{"compound": "KZr3Te2", "space_group": "P4/mmm", "method": "r2SCAN", "magnetization M [μB per atom]": 0.00}
{"compound": "Ge3Ir2Te3", "space_group": "R-3", "method": "G0W0 with spin-orbit coupling", "calculated bandgap [eV]": 1.29}
{"compound": "Zn2BeWN4", "space_group": "I-4", "method": "r2SCAN", "magnetization M [μB per atom]": 0.00}
{"compound": "Y4Bi4Sn6RuWO28", "space_group": "P1", "method": "r2SCANh", "magnetization M [μB per atom]": 0.00}
{"compound": "CaMgTe2", "space_group": "R-3m", "method": "r2SCAN+rVV10", "volume [Å³/atom]": 28.9}
{"compound": "tantalum nitride Ta8N13", "space_group": "Amm2", "method": "r2SCAN", "ρ [g/cm³]": 10.01, "decomposition energy ΔEd (compound minus competing phases) [meV/atom]": 37, "cohesive energy per atom [eV/atom]": 7.24, "N(EF) [per eV per atom]": 0.25}
{"compound": "C1 I1 Y1", "space_group": "C2/m", "method": "r2SCAN+rVV10", "G-modulus [GPa]": 17, "modulus of elasticity in tension [GPa]": 43}
{"compound": "BaGe", "space_group": "P212121", "method": "HSE06", "calculated bandgap [eV]": 0.36}
{"compound": "Co4GaAl3", "space_group": "Im-3m", "method": "r2SCAN", "magnetization M [μB per atom]": 0.00}
{"compound": "CuSb", "space_group": "P-3m1", "system": "no spin", "method": "r2SCAN", "volume [Å³/atom]": 22.0}
{"compound": "HfZr3N", "space_group": "Pmn21", "system": "(021) surface", "method": "r2SCAN", "surface energy σ [J/m²]": 1.94}
{"compound": "intermetallic Mn2IrAu", "space_group": "P4/nmm", "method": "r2SCAN", "K0 [GPa]": 148}